Simulation summary

the transition state of the gas-phase ligand exchange BBr3 + TiCl4 → BBr2Cl + TiBrCl3, singlet path, step 1 of 2
functional: ωB97X-D3(BJ)
d(Ti–Br) for the bond formed by the reaction: 2.84 Å
Mayer bond order for the titanium–bromine bond established in the course of the reaction: 0.38

transition state for gas-phase ligand exchange between MoO₂Br₂ and TiCl₄ to give MoO₂BrCl and TiBrCl₃, singlet PES, step 1/2
functional: ωB97X-D3(BJ)
d(Ti–Br) for the bond formed by the reaction: 2.94 Å
Mayer bond order for the titanium–bromine bond established in the course of the reaction: 0.28